{"compound": "BaIr₂", "space_group": "P4₃32, cubic", "system": "Cu dopant on an Ir site (CuIr), 1 of 16 replaced", "method": "r2SCAN", "density of states within about 0.4 eV of the Fermi energy [states/eV per atom]": 0.590}
{"compound": "niobium tetrafluoride (NbF₄)", "space_group": "I4/mmm, tetragonal", "system": "2D sheet, 3 layers thick", "method": "r²SCAN+D3(BJ)", "cleavage energy [J/m^2]": 0.43}
{"compound": "Al7P3As3Sb", "space_group": "Imm2", "system": "neutral As vacancy (site 3 of 3), 28-atom cell, from the pure elements", "method": "optB88-vdW", "remark": "doubtful: it includes the strain energy of another functional's geometry", "formation enthalpy [eV]": 3.73}
{"compound": "ScPd₅Te", "space_group": "P4/mmm, tetragonal", "system": "Se dopant on a Te site (SeTe), 1 of 4 replaced", "method": "r²SCAN+rVV10+SOC", "remark": "doubtful: it includes the strain energy of another functional's geometry", "ΔE_sub [eV]": 0.14}
{"compound": "MgYPd₄Sn₂", "space_group": "R3̄m, rhombohedral", "system": "(101̄0) surface, film thickness 4.0 Å", "method": "r²SCAN+SOC", "density of states within about 0.2 eV of the Fermi energy [states/eV per atom]": 0.556}
{"compound": "GeSi3", "space_group": "Pmmn", "system": "(001) surface, 5.5 Å film, hydrogen-capped", "method": "WC", "calculated minimum direct band gap [eV]": 1.968}
{"compound": "IrIn₂", "space_group": "Fm3̄m, cubic", "system": "(110) surface, film thickness 8.9 Å", "method": "LDA", "remark": "doubtful: it includes the strain energy of another functional's geometry", "surface energy γ [J/m^2]": 1.19}
{"compound": "BaCaBiBr", "space_group": "R3̄m, rhombohedral", "system": "neutral antisite Br on the Bi sublattice (BrBi), 32-site supercell, all Δμ = 0 relative to the elemental phases", "method": "WC", "remark": "doubtful: it includes the strain energy of another functional's geometry", "formation enthalpy [eV]": 0.76}
{"compound": "Fe₂Co₃Pt", "space_group": "P3̄m1, trigonal", "system": "neutral Co monovacancy (VCo) (14-fold site), supercell of 36 atoms", "method": "r2SCAN", "avg. 1NN radial relaxation around the defect (+ outward, − inward) [angstrom]": -0.022, "maximum atomic displacement in the host lattice [angstrom]": 0.124}
{"compound": "SrMg₂F₆", "space_group": "P3̄1m, trigonal", "method": "r2SCAN", "hole conductivity effective mass (directional harmonic mean) [m_0]": 5.736}
{"compound": "SrAu₄ZnIn", "space_group": "I4̄m2, tetragonal", "system": "(100) surface, film thickness 3.5 Å", "method": "r2SCAN", "remark": "doubtful", "WF [eV]": 4.86}
{"compound": "Bi₃GaS₃Se₃", "space_group": "Pm, monoclinic", "method": "vdW-DF3-opt2", "remark": "doubtful: it includes the strain energy of another functional's geometry", "formation energy per atom [eV atom⁻¹]": -0.43}
{"compound": "Y₃Co₂Zn", "space_group": "P4/mmm, tetragonal", "system": "(110) surface, film thickness 4.7 Å", "method": "r2SCAN", "magnetic moment per atom [Bohr magnetons per atom]": 0.26}
{"compound": "Sc₃CoCu₂", "space_group": "Cmmm, orthorhombic", "method": "MACE-MPA-0 (machine-learned potential)", "formation energy per atom [eV atom⁻¹]": -0.31}
{"compound": "ordered Cd₀.₂Hg₀.₂Zn₀.₆Se", "space_group": "Imm2, orthorhombic", "system": "(100) surface, film thickness 6.2 Å", "method": "PBEsol", "E_vac − E_VBM [eV]": 5.33}
{"compound": "Sc5Si3", "space_group": "P63/mcm", "system": "In substituting for Sc (8-fold site), 1 in 30", "method": "rVV10", "density of states within about 0.4 eV of the Fermi energy [states/eV per atom]": 0.695}